Formula & Case & Method & Remark & Result \\
\hline
rs-MgO (16-f.u. supercell, 2 Mg replaced with Be) & one quasi-random cell, (001) film clamped to the lattice of VN, space group P1, pseudocubic axes a ≤ b, single domain at 0 K and fixed strain & LDA & the same calculation in r2SCAN+rVV10 missed its lab check; r2SCAN+rVV10 misses the rise in permittivity seen in real (Be,Mg)O films & ⟨ε$_{s}$⟩ 10.4; static relative permittivity along the film normal 11.7; static relative permittivity along the a axis 8.84; static dielectric tensor component ε$_{bb}$ 10.7; static dielectric constant along c 11.7 \\
t-HfO$_{2}$:Mg (P42/nmc) with 3.12% Mg on the cation sublattice and 1.56% charge-compensating V_O on the O sublattice & ε$_{xx}$ = ε$_{yy}$ = -3% referred to the polar phase's (111) plane, this phase's own lowest-energy orientation, one SQS realization, Hf$_{31}$MgO$_{63}$ & r²SCAN & the same calculation in r2SCAN+rVV10 missed its lab check; the tetragonal cell is distorted, and is tetragonal only on average & ⟨ε^S⟩, static relative permittivity 18.9; out-of-plane static dielectric constant (constant strain, fourfold axis ~55° from the surface normal) 15.0; lowest principal static dielectric constant at constant strain 14.8; intermediate principal value of the clamped static dielectric tensor 17.9; largest principal static ε$_{r}$ at constant strain 24.0 \\